formula & case & theory & remark & doped-to-undoped band velocity ratio at the Fermi surface, corrected for supercell band folding & unfolded spectral weight at the Fermi level [%] & Sb character of the band at the Fermi surface [%] & projection of the pristine host band onto the atom the dopant replaces, at the Fermi surface [%] \\
\hline
3C-SiC (F-43m) containing 1.8×10²¹ cm⁻³ of substitutional Sb_Si (3.7% of the Si sublattice) & non-SOC calculation, ordered array of neutral impurities, host at its undoped r2SCAN lattice constants & LAK on r2SCAN geometries & not checked against measurements & 1 & 99 & 9.3 & 2.6 \\